DFT results

According to HSE06 on r2SCAN geometries, a Ga atom (bonded to 4 O at 1.83 to 1.84 Å) in am-InGaZnO₄ (defect-free, quenched sample 6) (remark: such values missed their lab check; a learned potential made the glass) has a nuclear quadrupole coupling constant C_Q of ⁷¹Ga of 10.0 MHz. According to r²SCAN, a Ga atom (bonded to 4 O; 3.86 Å from the defect) at interstitial H (charge +1; as a hydroxyl; nearest metals Ga at 2.4 Å, Zn at 2.5 Å, Zn at 2.5 Å, Zn at 2.6 Å and Zn at 2.8 Å) in Ga-Zn-O in the amorphous phase (Ga:Zn at. ratio 1:2) (remark: such values missed their lab check; a learned potential made the glass; includes a lasting rearrangement of the glass) has a nuclear quadrupole coupling constant C_Q of ⁷¹Ga of -17.3 MHz and an electric-field-gradient (EFG) asymmetry η of 0.80. At the r²SCAN level, a Ga atom (bonded to 4 O at 1.83 to 1.89 Å) (the lower in coupling of 2 such) in amorphous In-Ga oxide (In:Ga = 1:2) (defect-free, quenched sample 1) (remark: such values missed their lab check; a learned potential made the glass) shows a nuclear quadrupole coupling constant C_Q of ⁷¹Ga of 15.9 MHz and an electric-field-gradient (EFG) asymmetry η of 0.46. At the LAK on r2SCAN geometries level, a Ga atom (bonded to 4 O; 3.86 Å from the defect) at interstitial H (charge -1; as H on metal; nearest metals In at 1.8 Å, In at 1.9 Å, Zn at 2.2 Å, Zn at 2.9 Å and Zn at 3.2 Å) in amorphous In-Ga-Zn-O (In:Ga:Zn = 1:1:2) (remark: such values missed their lab check; a learned potential made the glass; usually not the lowest form at this charge; includes a lasting rearrangement of the glass) shows a nuclear quadrupole coupling constant C_Q of ⁷¹Ga of -14.8 MHz. According to LAK on r2SCAN geometries, a Ga atom (bonded to 5 O at 1.84 to 2.24 Å) in amorphous In-Ga-Zn-O (In:Ga:Zn = 4:1:1) (defect-free, quenched sample 2) (remark: such values missed their lab check; a learned potential made the glass) has a nuclear quadrupole coupling constant C_Q of ⁷¹Ga of 16.9 MHz. At the r²SCAN level, a Ga atom (bonded to 5 O; 3.84 Å from the defect) at an O vacancy (charge 0; the missing O was bonded to 1 Ga and 3 Zn; nearest metals Zn at 1.4 Å, Ga at 1.6 Å, Zn at 2.0 Å, Zn at 2.0 Å and Ga at 3.1 Å) in amorphous In-Ga-Zn-O (In:Ga:Zn = 1:3:2) (remark: such values missed their lab check; a learned potential made the glass) shows a nuclear quadrupole coupling constant C_Q of ⁷¹Ga of 19.9 MHz and an electric-field-gradient (EFG) asymmetry η of 0.76. According to LAK on r2SCAN geometries, a Ga atom (neighbours O at 1.80, 1.83, 1.85 and 1.86 Å; nearest metal Ga at 2.80 Å; 2.16 Å from the defect) at an O vacancy (charge +2; the missing O was bonded to 4 Ga; nearest metals Ga at 2.2 Å, Ga at 2.2 Å, Ga at 2.5 Å, Ga at 2.7 Å and Ga at 3.5 Å) in In-Ga-O in the amorphous phase (In:Ga at. ratio 1:5) (remark: such values missed their lab check; a learned potential made the glass) has a nuclear quadrupole coupling constant C_Q of ⁷¹Ga of -16.9 MHz and an electric-field-gradient (EFG) asymmetry η of 0.54. According to HSE06 on r2SCAN geometries, a Ga atom (bonded to 4 O; 3.78 Å from the defect) at interstitial H (charge +1; as a hydroxyl; nearest metals Zn at 2.4 Å, Ga at 2.4 Å, In at 2.4 Å, Ga at 2.8 Å and In at 2.8 Å) in amorphous In-Ga-Zn-O (In:Ga:Zn = 1:2:1) (remark: such values missed their lab check; a learned potential made the glass) has a nuclear quadrupole coupling constant C_Q of ⁷¹Ga of 5.3 MHz. At the r2SCAN with semicore states level, a Ga atom (bonded to 4 O at 1.82 to 1.90 Å) (the 3rd highest in coupling of 3 such) in amorphous In-Ga-Zn oxide (In:Ga:Zn = 1:4:1) (defect-free, quenched sample 1) (remark: such values missed their lab check; a learned potential made the glass) shows a nuclear quadrupole coupling constant C_Q of ⁷¹Ga of -18.8 MHz. At the r²SCAN level, a Ga atom (bonded to 4 O; 2.56 Å from the defect) at interstitial H (charge +1; as a hydroxyl; nearest metals Ga at 2.4 Å, Ga at 2.6 Å, Zn at 2.6 Å, Zn at 2.6 Å and Zn at 2.6 Å) in Ga-Zn-O in the amorphous phase (Ga:Zn at. ratio 1:1) (remark: such values missed their lab check; a learned potential made the glass; includes a lasting rearrangement of the glass) shows a nuclear quadrupole coupling constant C_Q of ⁷¹Ga of 25.7 MHz and an electric-field-gradient (EFG) asymmetry η of 0.55. According to HSE06 on r2SCAN geometries, a Ga atom (bonded to 5 O at 1.81 to 2.03 Å) in am-Ga₂O₃ (defect-free, quenched sample 1) (remark: such values missed their lab check; a learned potential made the glass; the sign means little, as η is near 1) has a nuclear quadrupole coupling constant C_Q of ⁷¹Ga of -10.8 MHz. According to r²SCAN, a Ga atom (bonded to 5 O; 2.79 Å from the defect) at an O vacancy (charge 0; the missing O was bonded to 1 In, 1 Ga and 2 Zn; nearest metals Ga at 1.7 Å, In at 1.9 Å, Zn at 2.0 Å, Zn at 2.6 Å and Ga at 2.8 Å) in amorphous In-Ga-Zn-O (In:Ga:Zn = 2:1:3) (remark: such values missed their lab check; a learned potential made the glass; it may ionize in a larger cell) has a nuclear quadrupole coupling constant C_Q of ⁷¹Ga of 15.2 MHz and an electric-field-gradient (EFG) asymmetry η of 0.23. According to HSE06 on r2SCAN geometries, a Ga atom (bonded to 4 O; 2.81 Å from the defect) at an O vacancy holding one H (charge -1; as H on metal; the missing O was bonded to 1 In and 2 Ga; nearest metals Ga at 1.8 Å, Ga at 1.8 Å, In at 2.1 Å, Ga at 3.6 Å and Ga at 3.6 Å) in amorphous In-Ga-Zn-O (In:Ga:Zn = 2:3:1) (remark: such values missed their lab check; a learned potential made the glass; it may ionize in a larger cell; metals trap two of the electrons, and in HSE06 such forms are almost never as stable as charge +1) has a nuclear quadrupole coupling constant C_Q of ⁷¹Ga of 13.2 MHz. At the LAK on r2SCAN geometries level, a Ga atom (bonded to 4 O at 1.81 to 1.87 Å) in Ga-Zn-O in the amorphous phase (Ga:Zn at. ratio 5:1) (defect-free, quenched sample 1) (remark: such values missed their lab check; a learned potential made the glass; the sign means little, as η is near 1) shows a nuclear quadrupole coupling constant C_Q of ⁷¹Ga of -11.0 MHz. At the LAK on r2SCAN geometries level, a Ga atom (bonded to 4 O; 2.51 Å from the defect) at interstitial H (charge -1; as a hydroxyl; nearest metals Ga at 2.5 Å, In at 2.7 Å, Ga at 3.2 Å, In at 3.2 Å and Ga at 3.5 Å) in amorphous In-Ga-Zn-O (In:Ga:Zn = 2:2:1) (remark: such values missed their lab check; a learned potential made the glass; it may ionize in a larger cell; metals trap two of the electrons, and in HSE06 such forms are almost never as stable as charge +1; includes a lasting rearrangement of the glass) shows a nuclear quadrupole coupling constant C_Q of ⁷¹Ga of 18.0 MHz. According to LAK on r2SCAN geometries, a Ga atom (bonded to 4 O at 1.84 to 1.90 Å) (the lower in coupling of 2 such) in amorphous In-Ga-Zn-O (In:Ga:Zn = 3:2:1) (defect-free, quenched sample 2) (remark: such values missed their lab check; a learned potential made the glass) has a nuclear quadrupole coupling constant C_Q of ⁷¹Ga of 18.9 MHz. According to HSE06 on r2SCAN geometries, a Ga atom (bonded to 4 O; 3.69 Å from the defect) at an O vacancy (charge 0; the missing O was bonded to 2 In and 1 Ga; nearest metals In at 1.6 Å, In at 1.8 Å, Ga at 2.2 Å, Ga at 3.6 Å and Ga at 3.7 Å) in In-Ga-O in the amorphous phase (In:Ga at. ratio 1:1) (remark: such values missed their lab check; a learned potential made the glass) has a nuclear quadrupole coupling constant C_Q of ⁷¹Ga of 23.3 MHz.